Formula, Space group, Functional, Result
Y8Zn2Ga, C2/m, r2SCAN meta-GGA, net spin moment 0.06 Bohr magnetons per atom
V6MoRh, Cmmm, r2SCAN meta-GGA, elastic stiffness C44 112 GPa; elastic stiffness C55 59.9 GPa; elastic stiffness C66 44.2 GPa
Cu2PdSe4, Imma, r2SCAN meta-GGA, calculated band gap 0.00 eV
NiV4S8, P63/mmc, HSE06 hybrid DFT, calculated band gap 0.82 eV